{"formula": "two-atom system of uncharged Ar and Sr in free space", "case": "lowest state found, positive when the dipole vector (− to +) points toward Sr", "xc": "scalar-relativistic r²SCAN", "permanent dipole moment (PDM) at R = 3.25 Å [D]": -2.10, "permanent dipole moment (PDM) at R = 3.5 Å [D]": -1.65, "permanent dipole moment (PDM) at R = 3.75 Å [D]": -1.22, "permanent dipole moment (PDM) at R = 4 Å [D]": -0.85}
{"formula": "Te(NH2)2 → Te(NH2) + NH2 (gas phase)", "xc": "CCSD(T)//ωB97X-D3(BJ)", "remark": "not checked against measurements", "bond dissociation energy (BDE) at 0 K [eV]": 2.33}
{"formula": "reaction NFCl(g) + e⁻ → NF⁺(g) + Cl(g) + 2e⁻", "xc": "ωB97M-V//ωB97X-D3(BJ)", "remark": "not checked against measurements", "0 K thermochemical limit for the reaction [eV]": 14.25}
{"formula": "amorphous SiO2 with 4.1 OH/nm²", "case": "reaction [CO2]H* + RuO4 → [CO2]ORuO2(OH)* at a full inhibitor layer of HCOOH (bound by HCOOH + OH* → CHO2* + H2O; 4.1 per nm²), 1.45 nm² supercell", "xc": "HSE06-D3(BJ)//r²SCAN+rVV10", "remark": "not checked against measurements; an unconfirmed saddle; one patch of a glass that a learned potential made; the slab has a lower form", "apparent activation energy relative to the separated reactants [eV]": 0.23, "activation barrier from the adsorbed state [eV]": 0.93}
{"formula": "CH3C* → CH2C* + H* on Al/Ni-terminated NiAl(110)", "xc": "optB88-vdW//rev-vdW-DF2", "remark": "not checked against measurements", "reaction energy with each species adsorbed separately [eV]": 0.33}
{"formula": "O adatoms on the Al-terminated (110) surface of γ-TiAl", "case": "surface cell area 1.37 nm²", "xc": "rev-vdW-DF2", "remark": "not checked against measurements", "average formation energy per adsorbate at a coverage of 0.7 nm⁻², relative to gas-phase O2 [eV]": -4.49}
{"formula": "monoclinic HZO", "sg": "Pc, #7", "case": "H_i-Ta_Hf associate, polar orthorhombic phase, Hf and Zr in alternate (001) planes, charge -2, C1 symmetry, local vibrational mode: the highest of 3", "xc": "RPBE at r²SCAN's lattice", "harmonic vibrational frequency [cm-1]": 1842}
{"formula": "amorphous phase of InGaZnO4 (270 K/ps quench)", "case": "Zn atom (bonded to 4 O; to 5 O without the defect; 3.42 Å from the defect) at an O vacancy (charge 0; the missing O was bonded to 1 In, 1 Ga and 2 Zn; nearest metals Zn at 1.7 Å, Zn at 1.7 Å, Ga at 1.7 Å, In at 2.4 Å and In at 3.4 Å)", "xc": "HSE06 on r²SCAN geometries", "remark": "such values missed their lab check; a learned potential made the glass; includes a lasting rearrangement of the glass", "⁶⁷Zn quadrupolar coupling constant C_Q [MHz]": 20.7}
{"formula": "two-atom system of uncharged Ne and P in free space", "case": "lowest state found, E_int/V_nn, with V_nn the nuclear repulsion energy", "xc": "scalar-relativistic r²SCAN", "remark": "not checked against measurements", "screening function χ at an internuclear separation of 1.4 Å": 0.00441, "screening function χ at an internuclear separation of 1.5 Å": 0.00356, "screening function χ at an internuclear separation of 1.6 Å": 0.00300, "screening function χ at an internuclear separation of 1.8 Å": 0.00233, "screening function χ at an internuclear separation of 2 Å": 0.00143, "screening function χ at an internuclear separation of 2.2 Å": 0.000840}
{"formula": "amorphous Al2O3 with 7.2 OH/nm²", "case": "reaction O-H* + GaCl3 → O-GaCl2* + HCl, 10 Pa gas pressure, 1.11 nm² cell", "xc": "transition-state theory on HSE06-D3(BJ)//r²SCAN+rVV10", "remark": "r2SCAN+rVV10 missed its lab check on sticking probabilities; includes a surface proton's move; one patch of a glass that a learned potential made; other bonds change too; the saddle covers only part of the step; the slab has a lower form; with estimated vibrations", "k_B T² d ln k/dT for the reaction from the adsorbed state at 250 °C [eV]": 1.34, "log10 of the first-order rate constant for reaction of the adsorbed species, in s⁻¹, at 250 °C": -1.1}
{"formula": "reaction in water of the HF2⁻ anion with the silicon nitride model compound SiF3-NHSiH3 to break the Si–N bond", "case": "associative pathway, 3 additional explicit waters, etchant concentration 1 mol/L", "xc": "ωB97M-V/SMD//B3LYP-D4", "remark": "this method missed its lab check; in ωB97M-V/SMD it lies below a neighboring minimum, so is no barrier from that side", "Gibbs energy ΔG of transition state 2 (transfer of hydrogen) relative to the infinitely separated reactants at 25 °C [kJ mol⁻¹]": -13.2}
{"formula": "reaction Ta(N(CH3)2)2(NH)* → Ta(N(CH3)2)(NH)* + N(CH3)2* on N-terminated ε-TaN(10-11)", "xc": "r²SCAN+rVV10//rev-vdW-DF2", "remark": "this method puts whole depositions too far uphill", "reaction energy with each species adsorbed separately [eV]": 0.39}
{"formula": "rutile (TiO2)_12 cell with Sc occupying 3 of the Ti sites and 1 of the interstitial sites", "case": "lowest-energy configuration found, zero stress, space group P1", "xc": "GGA-PBEsol", "remark": "not checked against measurements; the rutile cell can't hold a distortion that may lower it", "lowest optical phonon frequency ω(Γ) for the 37-atom cell with no LO-TO correction [cm-1]": 72, "maximum optical phonon frequency at Γ (37-atom cell, LO–TO splitting neglected) [cm-1]": 837}
{"formula": "otherwise H-covered Si0.75Ge0.25(001)-2×1, strained to the lattice of Si (−1.0%)", "case": "reaction Cl* + H* → HCl(g) (recombinative desorption) at the two atoms of one dimer (Ge-Cl and Ge-H), 2.36 nm² cell", "xc": "r²SCAN+rVV10", "remark": "not checked against measurements; one random arrangement of the alloy", "reaction energy to the separated products [eV]": 2.17, "reaction energy ΔE before by-product desorption, products adsorbed [eV]": 1.86, "energy needed to release the adsorbed product into the gas phase [eV]": 0.31}
{"formula": "gaseous MoCp⁻", "case": "septet, anion of: (cyclopentadienyl)molybdenum", "xc": "r²SCAN-D4//ωB97X-D3(BJ)", "electronic energy of the triplet relative to the septet [eV]": 0.88}
{"formula": "Si42C10O64 model of amorphous silicon oxycarbide containing 9 at.% carbon and no hydrogen", "case": "one Ne atom, in the ring of 10 Si, 1 C and 9 O forming one cell's limiting constriction, whose centre lies 2.34 Å from the nearest atom of the undistorted network, shortest contact 2.43 Å for Ne···O", "xc": "transition-state theory on r²SCAN+rVV10", "remark": "not checked against measurements; the glass is a bond-switching model; uncertain by an order of magnitude or more; a real film may be far more permeable", "decimal logarithm of the permeability P (mol m⁻¹ s⁻¹ Pa⁻¹) of that simulation cell in the dilute-gas limit at 25 °C": -16.5, "decimal logarithm of the permeability P (mol m⁻¹ s⁻¹ Pa⁻¹) of that simulation cell in the dilute-gas limit at 200 °C": -15.4, "decimal logarithm of the permeability P (mol m⁻¹ s⁻¹ Pa⁻¹) of that simulation cell in the dilute-gas limit at 400 °C": -14.9, "decimal logarithm of the permeability P (mol m⁻¹ s⁻¹ Pa⁻¹) of that simulation cell in the dilute-gas limit at 900 °C": -14.2}